Crystal & Space group & System & Method & Remark & Result \\
\hline
strontium telluride & P6$_3$/mmc & - & LDA & doubtful: it includes the strain energy of another functional's geometry & ΔH$_f$ -1.69 eV per atom \\
copper tetraborate & Cmcm & Si$_{B}$ (site 2 of 2), 1 of 16 replaced & r²SCAN & - & energy of substitution -0.17 eV \\
Y$_8$CP$_3$Se$_3$ & R$\bar{3}$m & neutral He$_{i}$, supercell size: 30 atoms, reference: pure elements & GGA-PBEsol & - & formation enthalpy 0.66 eV \\
Zn$_4$BeS$_3$Te$_2$ & R3m & (11$\bar{2}$0) surface plane, 7.9 Å thick film & r²SCAN & - & surface formation energy 0.16 J/m2 \\
β-zinc molybdate & - & Fe$_{Zn}$, 1 of 4 replaced & GGA-PBEsol & - & energy of substitution 0.98 eV \\
PtMnBaO$_6$ & P312 & neutral Va$_{O}$, cell size N$_{atoms}$ = 27 & r²SCAN & - & mean radial displacement of the defect's first coordination shell (positive outward) 0.119 Å; max. displacement of host atoms 0.349 Å \\
Mo$_2$WS$_4$Te$_2$ & Cm & 2D form, 2 monolayers & SOGGA & - & IP 4.98 eV \\
TlSe-type TlInTe2 & I4/mcm & (101) surface, 10.8 Å film & LDA & doubtful: it includes the strain energy of another functional's geometry & surface formation energy 0.48 J/m2 \\